First-principles data

unsupported 6-cation-layer ZrO2 (100) slab cleaved from the centrosymmetric orthorhombic Pbcn phase, Miller indices based on a 5.0 × 5.6 × 5.2 Å unit cell, relaxed in-plane lattice constants, areas taken before relaxation, unpassivated / HSE06 on r2SCAN+rVV10 geometries (remark: not checked against measurements) / E_rel of the parent crystal (reference: bulk monoclinic P21/c): 112.1 meV per cation
a free-standing (112) film of 8 cation layers cut from tetragonal (P42/nmc) HfO2, indexed on a 3.6 × 3.6 × 5.2 Å cell, in-plane lattice relaxed, with areas as cut, bare / PBEsol on r2SCAN+rVV10 geometries (remark: not checked against measurements) / E_rel of the parent crystal (reference: bulk monoclinic P21/c): 134.8 meV per cation
a free-standing (001) film of 6 cation layers cut from polar orthorhombic (Pca21) Hf0.5Zr0.5O2, polar axis c, Hf and Zr in alternate planes, with 3 H2O taken up on each face per 26 Å² cell, faces named by its polarization as cut / r2SCAN+rVV10 (remark: not checked against measurements) / E_rel of the parent crystal (reference: bulk monoclinic P21/c): 39.3 meV per cation